First-principles data

Within MACE-MPA-0 (machine-learned potential), Mg2La2Sb2C in I4/mmm is found to have a formation energy of -0.67 eV per atom.
ordered PtSSe0.5Te0.5 in P21/m was studied in rMS-RPBEl (remark: doubtful: it includes the strain energy of another functional's geometry), where its formation energy equals -0.27 eV per atom.
Within r²SCAN, Pb3HgSTe3 in R3m (remark: doubtful: it includes the strain energy of another functional's geometry) is found to have a formation energy of -0.39 eV per atom.
SrMnPtAs2 in F222 was studied in MS-B86bl (remark: doubtful: it includes the strain energy of another functional's geometry), where its formation energy equals -0.72 eV per atom.
LaErCu2Si2 in P-3m1 was studied in GGA-PBEsol, where its formation energy equals -0.64 eV per atom.
AgCuIn2S4 in P1 was studied in MACE-MPA-0 (machine-learned potential), where its formation energy equals -0.44 eV per atom.
Cs2CuIrCl6 in Fm-3m was studied in r²SCAN, where its formation energy equals -1.30 eV per atom.
Within RPA@r2SCAN, Hf4TiBN4 in I4/m is found to have a formation energy of -1.58 eV per atom.
Ba2In2O5 in C2/m was studied in SCAN (remark: doubtful: it includes the strain energy of another functional's geometry), where its formation energy equals -2.30 eV per atom.
Within LDA, ScZn3AlO6 in R3m (remark: doubtful: it includes the strain energy of another functional's geometry) is found to have a formation energy of -2.61 eV per atom.
Within r²SCAN, NbMo2SiC4 in P3m1 (ordering with P3m1 symmetry, 10% of pairs unlike) is found to have a formation energy of 0.19 eV per atom.
Ni5AlAs in P4/mmm was studied in GGA-PBEsol, where its formation energy equals -0.40 eV per atom.
Within rev-vdW-DF2, ordered Au2Te0.5Se2.5 in I4/m (remark: doubtful: it includes the strain energy of another functional's geometry) is found to have a formation energy of 0.05 eV per atom.
ordered Sr0.2Ca0.8Ag in P4/mmm was studied in GGA-PBEsol, where its formation energy equals -0.28 eV per atom.
NbTi2SnS8 in P3m1 was studied in r2SCAN-L (remark: doubtful: it includes the strain energy of another functional's geometry), where its formation energy equals -1.13 eV per atom.
Within MACE-MPA-0 (machine-learned potential), PbMgSn2Te4 in Cmmm is found to have a formation energy of -0.46 eV per atom.
Within PET-OMat-S (machine-learned potential), Hf4Zr4CN in C2/m is found to have a formation energy of -0.58 eV per atom.
Within GGA-PBEsol, ordered ZrSi1.5Ge1.5C in R3m is found to have a formation energy of 0.20 eV per atom.
Within r²SCAN, Sn3ZnTe4 in R-3m is found to have a formation energy of -0.23 eV per atom.
Ag2HgSiS2Te2 in Aem2 was studied in r²SCAN, where its formation energy equals -0.26 eV per atom.
Within rMS-RPBEl, WSnO4 in Pnna (remark: doubtful: it includes the strain energy of another functional's geometry) is found to have a formation energy of -1.63 eV per atom. Experiment gives WSnO4 (phase not stated) a formation enthalpy of -1163 kJ/mol (298 K).
Within BLYP, Ca2Ni6SiC in R-3m (remark: doubtful: it includes the strain energy of another functional's geometry) is found to have a formation energy of -0.37 eV per atom.
Within SCAN+rVV10, CO2 in Pnma (started as Pna21) is found to have a formation energy of -1.36 eV per atom.
Within RPA@r2SCAN, Ti2Co3Zn in R-3m (remark: doubtful: it includes the strain energy of another functional's geometry) is found to have a formation energy of -0.16 eV per atom.
Within vdW-DF, LaSO in Cmce is found to have a formation energy of -2.91 eV per atom.
Ru5CoPd3Pt in Pmm2 was studied in GGA-PBEsol, where its formation energy equals 0.22 eV per atom.
HfCuGeSi in P4/nmm was studied in r²SCAN, where its formation energy equals -0.45 eV per atom.
Ba2FeBiO6 in Fm-3m was studied in GGA-PBEsol (remark: not the ground state), where its formation energy equals -1.93 eV per atom.
C20H12N4S4 in C2/c was studied in LDA (remark: doubtful: it includes the strain energy of another functional's geometry), where its formation energy equals -0.02 eV per atom.
Within SevenNet-0 (machine-learned potential), Y2CrNiGe4 in Amm2 (remark: not the ground state) is found to have a formation energy of -0.58 eV per atom.
Within SCAN, YRuIr in Imma (remark: doubtful: it includes the strain energy of another functional's geometry) is found to have a formation energy of -0.68 eV per atom.
Cs2NiF5 in P4/mmm was studied in MS1 (remark: doubtful: it includes the strain energy of another functional's geometry), where its formation energy equals -2.42 eV per atom.